{"compound": "RuNi8", "space_group": "I4/mmm", "system": "(101) surface, 12.7 Å film", "method": "PBEsol", "magnetization M [μB/atom]": 0.62}
{"compound": "monoclinic Hf2ZrSnSe7S", "space_group": "No. 8", "method": "r²SCAN+rVV10", "density of states N(E) averaged over approximately EF ± 0.4 eV [states/eV per atom]": 0.173, "alloy formation enthalpy from the C2/m parent compounds Hf2ZrSnSe8 and Hf2ZrSnS8 [meV atom⁻¹]": -2.950}
{"compound": "monoclinic HfZrSeSTe2", "space_group": "No. 12", "method": "rev-vdW-DF2", "density of states N(E) averaged over approximately EF ± 0.4 eV [states/eV per atom]": 0.291, "alloy formation enthalpy from the P-3m1 parent compounds HfZrSe2Te2 and HfZrS2Te2 [meV atom⁻¹]": 1.061}
{"compound": "monoclinic WAlO4", "space_group": "No. 12", "system": "Se_O center (site 3 of 3), on 1 of 24 sublattice sites", "method": "r²SCAN+D3(BJ)", "remark": "doubtful: it includes the strain energy of another functional's geometry", "energy of substitution [eV]": 7.91}
{"compound": "rhombohedral La2Rh(11-20) slab", "space_group": "No. 166", "system": "10.6-Å-thick slab", "method": "r²SCAN", "electron work function [eV]": 2.91}
{"compound": "orthorhombic AlNbO4", "space_group": "No. 18", "system": "V_O^× center (next to 1 Al and 2 Nb), 24-site supercell", "method": "evGW@r²SCAN", "theoretical largest eigenvalue gap in the neighborhood of the Fermi level [eV]": 2.317, "theoretical HOMO-LUMO gap [eV]": 1.617}
{"compound": "monoclinic BeP2", "space_group": "No. 15", "system": "Al_Be center (site 1 of 2), on 1 of 8 sublattice sites", "method": "MACE-MPA-0 (machine-learned potential)", "energy of substitution [eV]": 0.34}
{"compound": "rhombohedral Ga3AlAs3Sb", "space_group": "No. 160", "method": "HSEsol", "theoretical E_gap [eV]": 0.63}
{"compound": "tetragonal Mg3TiRh4", "space_group": "No. 123", "method": "MVS", "density of states N(E) averaged over approximately EF ± 0.4 eV [states/eV per atom]": 0.380}
{"compound": "orthorhombic CoPSe", "space_group": "No. 29", "method": "r²SCAN", "average volume per atom [A^3/atom]": 14.5}
{"compound": "tetragonal ScPt5Ge", "space_group": "No. 123", "method": "r²SCAN", "theoretical E_gap [eV]": 0.00}
{"compound": "Rh4Ge3Si", "space_group": "Pm", "system": "Pb substituting for Ge (site 3 of 3), 1 in 12", "method": "PBEsol", "energy of substitution [eV]": 1.50}
{"compound": "triclinic NiV2S4", "space_group": "No. 2", "system": "Cd_V center, on 1 of 10 sublattice sites", "method": "r²SCAN", "a-axis lattice constant [Å]": 3.289, "b [Å]": 5.928, "lattice constant c [Å]": 6.316, "average distance from the impurity site to the 6 nearest atoms [Å]": 2.561, "per-atom volume change ΔV/V0 [%]": 3.439}
{"compound": "InAlSe2", "space_group": "C2/c", "system": "(001) surface, 12.3 Å film", "method": "PET-OMat-S (machine-learned potential)", "surface energy σ [J/m2]": 0.35}
{"compound": "δ-Mn2GeO4(010) slab", "system": "4.6-Å-thick slab", "method": "PBEsol+DMFT", "remark": "not the ground state", "largest persistent d-electron local moment in the paramagnet [Bohr magnetons]": 4.785, "largest unscreened (instantaneous) d-shell local moment [Bohr magnetons]": 4.808}
{"compound": "HfNbPtS6", "space_group": "P3m1", "system": "neutral Pt-on-Nb antisite, 36-atom cell, from the pure elements", "method": "LDA", "remark": "doubtful: it includes the strain energy of another functional's geometry", "formation energy E_f [eV]": 2.79}
{"compound": "hexagonal SrZnOTe(11-20) slab", "space_group": "No. 186", "system": "10.4-Å-thick slab", "method": "PBEsol", "theoretical direct band gap [eV]": 2.329}
{"compound": "monoclinic TlHfSe2Cl(010) slab", "space_group": "No. 11", "system": "11.3-Å-thick slab", "method": "r²SCAN+rVV10", "surface energy σ [J/m2]": 0.49}
{"compound": "rhombohedral Cs3SbTe3", "space_group": "No. 160", "system": "Ge_Sb center, on 1 of 4 sublattice sites", "method": "r²SCAN+rVV10", "total magnetization of the cell [Bohr magnetons]": 1, "maximum atom-resolved spin moment [Bohr magnetons]": 0.193}
{"compound": "trigonal Sr2MgS3", "space_group": "No. 164", "system": "Li_i^× center, 24-site supercell", "method": "r²SCAN", "largest displacement of a host atom [Å]": 0.246}
{"compound": "Al5P3Sb2", "space_group": "Imm2", "system": "neutral Al-on-P antisite (site 2 of 2), 50-atom cell, from the pure elements", "method": "PBEsol", "remark": "doubtful: it relaxed to a cell whose proportions differ from the given one's by over 8%", "formation energy E_f [eV]": 3.60}
{"compound": "monoclinic ordered HfS0.5Se1.5", "space_group": "No. 10", "system": "two-dimensional structure, 2L", "method": "r²SCAN", "electron effective mass [m0]": 0.37}
{"compound": "Ca6IrAg5", "space_group": "C2/m", "system": "Cd substituting for Ag (next to 8 Ca), 1 in 15", "method": "PBEsol", "density of states N(E) averaged over approximately EF ± 0.4 eV [states/eV per atom]": 0.586}
{"compound": "YSeF", "space_group": "P63/mmc", "system": "(11-20) surface, 3.9 Å film", "method": "rev-vdW-DF2", "theoretical E_gap [eV]": 1.47}